H_i in a-In-Ga-Zn-O (In:Ga:Zn = 1:3:6) (O–(1 In, 2 Ga) sites, mean value) was studied in r²SCAN (remark: a learned potential made the glass; not checked against measurements), where its site energy relative to the O-site mean in charge state +1 equals 0.23 eV.

Within r2SCAN with semicore states, a Ga atom (bonded to 4 O at 1.80 to 1.89 Å) in amorphous oxide of Ga and Zn in the atomic ratio 5:1 (pristine, quenched model 1) (remark: such values missed their lab check; a learned potential made the glass) is found to have a ⁷¹Ga NMR quadrupolar coupling parameter C_Q of 9.1 MHz.

A Zn atom (bonded to 4 O; 3.26 Å from the defect) at an O vacancy holding one H (charge +1; as H on metal; the missing O was bonded to 1 Ga and 2 Zn; nearest metals Ga at 1.8 Å, Zn at 2.0 Å, Zn at 2.5 Å, Zn at 3.5 Å and Zn at 3.7 Å) in a-In–Ga–Zn–O with cation ratio In:Ga:Zn = 1:1:2 was studied in r²SCAN (remark: such values missed their lab check; a learned potential made the glass), where its nuclear quadrupole coupling constant C_Q of ⁶⁷Zn equals 14.4 MHz and its electric field gradient asymmetry parameter equals 0.68.

An In atom (neighbours O at 2.16, 2.16, 2.17, 2.22, 2.22 and 2.24 Å; nearest metal Ga at 3.05 Å; 5.52 Å from the defect) at an O vacancy holding one H (charge 0; as H on metal; the missing O was bonded to 2 In, 1 Ga and 1 Zn; nearest metals In at 1.6 Å, Ga at 2.3 Å, Zn at 2.3 Å, In at 2.4 Å and Ga at 3.4 Å) in amorphous InGaZnO4 (cooled at 3 K/ps) was studied in LAK on r2SCAN geometries (remark: not checked against measurements; a learned potential made the glass; it may ionize in a larger cell; the isotropic part lacks core polarization; this form is never the stable one in HSE06), where its isotropic hyperfine constant A_iso of ¹¹⁵In equals 64.1 MHz, its weakest principal hyperfine coupling to the indium-115 nucleus equals 63.6 MHz, its intermediate-magnitude principal value of the ¹¹⁵In hyperfine tensor equals 63.9 MHz and its ¹¹⁵In A-tensor principal value (largest by absolute value) equals 64.9 MHz.

Within PBE0-D3(BJ)/SMD//B3LYP-D4 with no outer waters, aqueous complex formation ([Co(H2O)6]^2+ + C2O4^2- = [Co(C2O4)(H2O)4] + 2 H2O) (ligand, in any protonation state: oxalate) (remark: the same calculation in ωB97M-V/SMD missed its lab check; the method's mean absolute error on like measurements is 8.8 log units) is found to have a decadic logarithm of the complexation constant at 25 °C of 14.3.

CHC adsorbed on Ir(111) already carrying 4.8 CH3C adsorbates per square nanometre (lateral cell area: 1.03 nm²) was studied in rev-vdW-DF2 (remark: this method missed its lab check on clean surfaces), where its reaction energy of formation from gaseous CH4 and gaseous H2 equals 3.01 eV and its shift in adsorption energy vs. the clean surface (positive if weaker) equals 0.50 eV.

the saddle point for the gas-phase Rh(CH2CHCH2)3 + BCl3 → Rh(CH2CHCH2)2Cl + BCl2CH2CHCH2 ligand-exchange reaction (reaction step 1 of 2 on the singlet potential energy surface) was studied in ωB97X-D3(BJ), where its d(B–C) for the bond formed by the reaction equals 1.64 Å and its B–C Mayer BO (bond made in the reaction) equals 0.97.

Within B2GP-PLYP-D3(BJ)//ωB97X-D3(BJ), gaseous CuCp2 (name: bis(cyclopentadienyl)copper) (remark: not checked against measurements) is found to have a vertical ionisation energy (VIE) of 6.41 eV, an adiabatic ionization energy (rearranged cation) of 5.57 eV, an electron affinity at the fixed neutral geometry of 2.15 eV and a vertical detachment energy (VDE) of the structurally rearranged anion of 3.12 eV.

the AlH + I⁻ channel of DEA to gaseous AlHI was studied in ωB97M-V//ωB97X-D3(BJ) (remark: not checked against measurements), where its thermochemical threshold Eth(0 K) equals -0.93 eV.

Within DD-RSH-CAM, Mn replacing Si (MnSi) in zinc-blende GeSi (remark: this charge state isn't settled) is found to have a minimum Mn–Ge interatomic distance in charge state -2 of 2.45 Å and an off-center distance of the Mn dopant, charge state -2 of 0.12 Å.

Within r2SCAN on r2SCAN+rVV10 geometries, an O atom (in a molecule with no bond to the surface; bonded to C; accepting 2 H bonds from O) of intact adsorbed acetic acid on amorphous SiO2 with 4.1 OH groups/nm² (surface coverage 0.69 nm⁻²) (remark: one small patch, and a learned potential made the glass; the surface is metastable, as it has a lower form) is found to have a ground-state partial charge on O from Bader analysis of -1.24 e, a Bader charge on O in the core-hole state, including the charge of the hole of -0.70 e and a change in adsorbate Bader electron population from the ground state to the core-hole state (overestimates electron transfer) of 0.10.

the elementary step Al(CH3CH(CH2)CH3)Cl* → CH3CH(CH2)CH3* + AlCl* over RhAl(110) (Al/Rh-terminated) was studied in optB88-vdW//rev-vdW-DF2 (remark: this method puts whole depositions too far uphill), where its surface reaction energy ΔE, each adsorbate in its own cell equals 0.11 eV.

The reaction [C6H17N2Si]* + Hf(OtBu)4 → OtBu* + [C6H17N2Si]Hf(OtBu)3* (Hf(OtBu)4 = tetrakis(tert-butoxo)hafnium) at a full inhibitor layer of bis(dimethylamino)dimethylsilane (bound by SiMe2(NMe2)2 → SiC6H17N2* + ½ H2; 1.9 per nm²), less one molecule per cell, on bare Ru(0001) surface (lateral cell area 1.57 nm², under 10 Pa of gas) was studied in transition-state theory on rev-vdW-DF2//r2SCAN+rVV10 (remark: not checked against measurements; from a constrained structure, not a true saddle; with estimated vibrations), where its log10(k/s⁻¹) from the adsorbed state at 250 °C equals -16.8.

Within r²SCAN, Si replacing Al (SiAl) in zinc-blende aluminum arsenide (net charge +1 e) (remark: such values missed their lab check) is found to have a ΔEB(As 3d) relative to the perfect crystal (initial state, mean of 4 atoms 2.4 Å from the defect centre) of 0.83 eV.

The reaction Zr* + 4 F* + 3 Zn(C2H5)2(g) → ZrF(C2H5)3(g) + 3 ZnF(C2H5)(g) at the added Zr atom (originally bonded to 6 F) on β-ZrF4(100) with one additional formula unit of ZrF4 (A = 1.54 nm² per surface cell) was studied in RPBE//r2SCAN+rVV10 (remark: r2SCAN+rVV10 missed its lab check on which materials etch), where its energy change of the overall reaction per etched atom equals 3.63 eV.

Within PBEsol + a Boltzmann size-effect model, CaCu5-type SrCu5 (Fuchs–Sondheimer p = 0, no grain-boundary scattering, averaged over orientations) (remark: not checked against measurements; its bulk resistivity comes from a calculation that missed its lab check) is found to have a ρ_film (5 nm, 295 K) of 22.7 μΩ cm, a ρ_film (10 nm, 295 K) of 17.1 μΩ cm, a ρ_film (20 nm, 295 K) of 14.1 μΩ cm and a ρ_film (50 nm, 295 K) of 12.3 μΩ cm.

Within r2SCAN+rVV10//rev-vdW-DF2, the reaction Ni(acac)2(g) + SiH2Cl2(g) → NiSi(s) + 3 C2H2(g) + 4 CO(g) + 4 H2(g) + 2 HCl(g) (acac: acetylacetonate) (remark: this method missed its lab check, putting depositions too far uphill) is found to have an electronic energy change of the reaction, ΔE of 15.11 eV, a ΔG_rxn (200 °C, each gas at 1 bar) of 6.07 eV, a ΔG_rxn (300 °C, each gas at 1 bar) of 4.48 eV and a ΔG_rxn (400 °C, each gas at 1 bar) of 2.89 eV.

Within HISS, Cl-doped amorphous Ga-Zn-O (one Cl_O, Ga:Zn = 2:1) (O site, d(Ga–O) = 1.84, 1.86, 1.87 Å in the defect-free cell) (remark: a learned potential made the glass; not checked against measurements; one site in one model; the ion has left its site, so it's more like an interstitial near a neutral vacancy) is found to have a trap depth Ec − Et (+/-) of 0.88 eV.

one Ru atom on free-standing monolayer h-BN with a single B vacancy, at 2% biaxial tension was studied in RPBE on r2SCAN+rVV10 geometries (remark: not checked against measurements; leaving the opening costs more), where its cross-layer diffusion barrier starting at the landing site equals 1.78 eV.

a single gas-phase pair of neutral Al and Rh atoms (lowest potential curve found, separated-atom asymptote set to zero) was studied in scalar-relativistic r2SCAN (remark: not checked against measurements), where its interaction energy ΔE_int at 0.2 Å equals 10605.6 eV, its interaction energy ΔE_int at 0.25 Å equals 6499.5 eV, its interaction energy ΔE_int at 0.3 Å equals 4260.1 eV, its interaction energy ΔE_int at 0.35 Å equals 2958.7 eV, its interaction energy ΔE_int at 0.4 Å equals 2121.4 eV and its interaction energy ΔE_int at 0.45 Å equals 1523.8 eV.

Within ωB97M-V//ωB97X-D3(BJ), gaseous CrOCl2 (name: dichlorooxochromium) (remark: spin-contaminated) is found to have an energy of the relaxed cation relative to the cation at the neutral geometry of -0.27 eV.

Within HSE06 on r2SCAN+rVV10 geometries, Hf0.5Zr0.5O2 (Pca2₁) (Hf16Zr16O64 SQS supercell, one configuration, matched to the polar phase's (111) plane at +1% biaxial strain, own lowest-energy orientation) (remark: not checked against measurements) is found to have a calculated bandgap of 5.68 eV.

Within harmonic transition-state theory on RPBE//rev-vdW-DF2, the reaction Al(CH3CH(CH2)CH3)I2* → Al(CH3CH(CH2)CH3)I* + I* on Al-terminated θ-CuAl2(001) is found to have a log₁₀ of the forward rate constant kf (s⁻¹) at 200 °C of 11.2, a log₁₀ of the forward rate constant kf (s⁻¹) at 300 °C of 11.5, a log₁₀ of the forward rate constant kf (s⁻¹) at 400 °C of 11.7, a log10 of the backward rate constant in site⁻¹ s⁻¹ at 300 °C and unit coverages of 11.6 and a log10 of the reactive sticking coefficient at 300 °C of 0.0.

polar orthorhombic (space group No. 29) HfO2 co-substituted with Y (3.12% of cation sites) and Sc (3.12% of cation sites) plus compensating O-site vacancies (1.56% of O sites) (zero external stress, one Hf30YScO63 SQS supercell, one domain, index 1 for the long axis and 3 for the polar axis, pointing along P relative to fluorite) was studied in LDA (remark: not checked against measurements), where its piezoelectric tensor component d33 equals -2.4 pm/V, its piezoelectric tensor component d31 equals -1.1 pm/V, its piezoelectric tensor component d32 equals -1.8 pm/V, its piezoelectric tensor component d15 equals -1.3 pm/V, its piezoelectric tensor component d24 equals 7.8 pm/V and its d33,f of a substrate-clamped film along the c axis equals -3.40 pm/V.